{"compound": "Cs3 O16 Ti8", "space_group": "Cm, monoclinic", "method": "r²SCAN", "remark": "the magnetic order is undecided", "net magnetic moment μ [μ_B/atom]": 0.04}
{"compound": "chalcopyrite CuGaTe2", "space_group": "I-42d", "method": "HSE", "net magnetic moment μ [μ_B/atom]": 0.00}